Simulation summary

Ga3Al2P5 [R3m], (11-20) surface, 7.8 Å film by WC → conduction band minimum below the vacuum level 4.13 eV
GeSi2N4(010) slab [P21/m], thickness t = 6.0 Å by PBEsol → conduction band minimum below the vacuum level 4.55 eV
wurtzite GaP [P63mc], (11-20) surface, 11.5 Å film by PBEsol → conduction band minimum below the vacuum level 3.97 eV; vs measured: GaP (cubic, F-43m): electron affinity = 4 eV
HfNiSi [F-43m], (110) surface, 4.0 Å film by PBEsol → conduction band minimum below the vacuum level 3.74 eV
α-cristobalite SiO2 [P41212], (100) surface, 7.5 Å film by PBEsol → conduction band minimum below the vacuum level 2.47 eV; vs measured: SiO2 (amorphous): electron affinity = 0.9 eV (300 K, approximate)
LiInBr2I2 [P2/m], 2D slab, 1 ML by PBE+D3 → conduction band minimum below the vacuum level 4.96 eV
Ga2SSe, 2D slab by LDA (remark: doubtful) → conduction band minimum below the vacuum level 4.53 eV
CrBr2 [C2/m], 2D slab, 2 monolayers by PBE+D3(BJ) (remark: not the ground state) → conduction band minimum below the vacuum level 4.39 eV
wurtzite GaAs(10-10) slab, thickness t = 6.9 Å by PBEsol → conduction band minimum below the vacuum level 3.94 eV; vs measured: GaAs (cubic, F-43m): electron affinity = 4.07 eV
MgAl2H8 [P-3m1], 2D slab, 3 monolayers by LDA → conduction band minimum below the vacuum level 3.54 eV
Hf3S4Se2, v(S)[0] center (site 2 of 2) in a sheet, 27-atom host supercell by HSE06 → conduction band minimum below the vacuum level 4.59 eV
chalcopyrite CdGeP2(110) slab, thickness t = 4.0 Å by r²SCAN → conduction band minimum below the vacuum level 4.38 eV; vs measured: CdGeP2 (chalcopyrite, I-42d): electron affinity = 3.98 eV